Simulation summary

crystal	symmetry	theory	optical reflectivity R at 450 nm [%]	optical reflectivity R at 550 nm [%]	optical reflectivity R at 633 nm [%]	optical reflectivity R at 650 nm [%]
Au5Ag4Pd2	C2/m, No. 12	r2SCAN meta-GGA	53	60	67	68
YCu2Zn10	Fmmm	r2SCAN meta-GGA	62	61	63	63